First-principles data

Mg1 Si4 Sr1 (space group P6/mmm, #191)
functional: DFT-r2SCAN
phonon-limited basal-plane resistivity at 300 K: 20.66 μΩ·cm
c-axis electron-phonon resistivity at 300 K: 57.34 μΩ·cm
electron-phonon coupling constant λ: 1.010
electronic mean free path ℓ at 300 K: 4.490 nm

Al3 Cu2 Ti1 (space group P4/mmm, #123)
functional: DFT-r2SCAN
phonon-limited basal-plane resistivity at 300 K: 16.32 μΩ·cm
c-axis electron-phonon resistivity at 300 K: 17.40 μΩ·cm
electron-phonon coupling constant λ: 0.330
electronic mean free path ℓ at 300 K: 8.459 nm